Calculated properties

- cubic Mo3Al [Pm-3n, #223], (210) surface, outer planes as cut: Al/Mo/AlMo4/Mo at depths of 0.0/0.6/1.1/1.7 Å: r2SCAN+rVV10//rev-vdW-DF2 (remark: not checked against measurements) surface energy γ (at mid-range chemical potentials) 3.17 J/m^2
- amorphous InGaZnO4 of low density (5.53 g/cm³), O atom (bonded to 1 In, 1 Ga and 2 Zn; 2.90 Å from the defect) at an O vacancy holding one H (charge -1; as H on metal; the missing O was bonded to 1 Ga and 3 Zn; nearest metals Zn at 2.0 Å, Ga at 2.2 Å, Zn at 2.5 Å, Zn at 2.5 Å and Zn at 2.7 Å): r2SCAN (remark: such values missed their lab check; a learned potential made the glass; it may ionize in a larger cell; metals trap two of the electrons, and in HSE06 such forms are almost never as stable as charge +1) oxygen-17 quadrupolar coupling C_Q -2.32 MHz, quadrupolar asymmetry parameter ηQ 0.52